First-principles data

According to DFT-PBE, Si substituting for Al (SiAl) in Nb4AlC3 MAX phase (25% Si doping) has a density of states within about 0.4 eV of the Fermi level of 0.344 states/eV per atom. According to DFT (LDA), InGa5As3Sb3 (space group P3m1) has a lattice constant a of 4.162 Å and a lattice constant c of 20.61 Å.